Task: estimate the DFT-PBE result for MgZrSb (P4/nmm).
Answer: net magnetic moment μ 0.0 μ_B/atom

Q: What does DFT-r2SCAN give for BeNi3Ti2 (P63/mmc, no. 194)?
A: The volume per atom is 12 Å^3/atom.

Task: estimate the DFT-r2SCAN result for EuTaO4 (I41/amd) (remark: the magnetic order is undecided).
Answer: net magnetic moment μ 1.0 μ_B/atom

Q: What does DFT-r2SCAN give for AsMn4Rh5 (P4/m, no. 83)?
A: The volume per atom is 14 Å^3/atom.

Task: estimate the DFT-r2SCAN result for In2LiLu (Fm-3m, no. 225).
Answer: enthalpy of formation -0.4 eV atom⁻¹

Q: What does r2SCAN+rVV10 give for AgInS2 (Pna21, no. 33)?
A: The theoretical density is 4.91 g/cm3, the decomposition energy ΔE_d (compound minus competing phases) is -9 meV atom⁻¹ and the E_coh is 3.54 eV atom⁻¹.
In the lab, AgInS2 (chalcopyrite, I-42d) shows a density of 5 g/cm³ (X-ray).

Task: estimate the DFT-r2SCAN result for CuF8Mn2Na (P-1, no. 2).
Answer: theoretical density 3.91 g/cm3, decomposition energy ΔE_d (compound minus competing phases) 9 meV atom⁻¹ and E_coh 4.20 eV atom⁻¹

Task: estimate the r2SCAN+rVV10 result for BeFe2Se4 (I-4, no. 82).
Answer: volume per atom 22 Å^3/atom